DFT results

non-crystalline InGaZnO4, O atom (bonded to 2 In, 1 Ga and 1 Zn; 3.57 Å from the defect) at interstitial H (charge +1; as a hydroxyl; nearest metals Ga at 2.4 Å, Ga at 2.7 Å, Zn at 2.7 Å, Ga at 2.8 Å and Ga at 3.2 Å) by LAK on r²SCAN geometries (remark: such values missed their lab check; a learned potential made the glass; includes a lasting rearrangement of the glass) -> nuclear quadrupole coupling constant C_Q of ¹⁷O -2.80 MHz
corundum (aluminum oxide), oxygen interstitial, most favourable atomic arrangement for each defect charge by DFT (r2SCAN) (remark: not checked against measurements) -> relaxation volume in charge state 0 7.7 Å³, formation energy sensitivity to equibiaxial tensile strain in the (001) plane for the defect with charge 0, ∂E_form/∂ε -221 meV/%, strain derivative of the defect formation energy for uniaxial stress along [100] (tensile strain positive), charge state 0, minimum over defect orientations -99 meV/%, highest slope of formation energy vs. tensile strain among defect orientations, uniaxial stress along [100], charge 0 -37 meV/%
RuAl (Pm-3m), free-standing 0.81 nm diameter [111] nanowire, 20 atoms per repeat, as Al10Ru10 by RPBE on rescaled r²SCAN geometries (remark: this method missed its lab check on elements' work functions) -> work function 4.30 eV
a (111) superlattice of perovskite SrTiO3 and LaScO3, 3 and 1 cation planes in turn, stress-free, space group P1, pseudocubic axes a ≤ b ≤ c, single domain at 0 K and fixed strain by DFT (PBEsol) (remark: the same calculation in r2SCAN+rVV10 missed its lab check; the cell is polar, so this may be a frozen ferroelectric's response; omits the quantum motion that keeps real SrTiO3 non-polar) -> lowest principal static dielectric constant 78.4, median eigenvalue of the static permittivity tensor εs 89.0, largest principal static dielectric constant 97.6
a-HfO2 with a surface OH coverage of 6.7 per nm², reaction Hf(NMe2)4 → HfC8H24N4(H)* (in which the surface's O-H bond parts, with what it took from the surface in brackets; Hf(NMe2)4 = tetrakis(dimethylamido)hafnium) at a full inhibitor layer of acetylacetone (enol) (bound by Hacac + OH* → C5H7O2* + H2O; 3.3 per nm²), at a gas pressure of 10 Pa, in a 1.19 nm² simulation cell by transition-state theory on r²SCAN+rVV10 (remark: not checked against measurements; one patch of a glass that a learned potential made; with estimated vibrations) -> Arrhenius activation energy at 250 °C, relative to the adsorbed state 0.93 eV, log10 of the pre-exponential factor for the reaction from the adsorbed state in s⁻¹ at 250 °C 8.7, lg(k/s⁻¹) for the reaction starting from the adsorbed state, 250 °C -0.2, log10 kr (reverse reaction, kr in s⁻¹) at 250 °C 8.2, log10(r_fwd / s⁻¹) per site at 250 °C, reverse reaction neglected -9.2
neutral Li atom interacting with a neutral Cr atom in vacuum, interaction energy as a fraction of the bare internuclear repulsion, lowest state identified by scalar-relativistic r²SCAN (remark: not checked against measurements) -> screening function at an interatomic distance of 2.2 Å -0.000884
gas-phase dissociative ionization e⁻ + GeH3(NHMe) → GeH3⁺ + NHMe + 2 e⁻ by B2GP-PLYP-D3(BJ)//ωB97X-D3(BJ) (remark: not checked against measurements) -> thermochemical threshold at 0 K 11.19 eV
interstitial H in amorphous In-Ga-Zn-O with an In:Ga:Zn atomic ratio of 1:3:6, 154-atom supercell, sample 7 by DD-PBE0 (remark: a learned potential made the glass; not checked against measurements) -> level depth EC − ε(+1/-1) with each charge at its own most stable site (charge -1 limited to the hydride form) 0.11 eV, CTL (+1/-1) depth from the CBM, most stable site at each charge 0.20 eV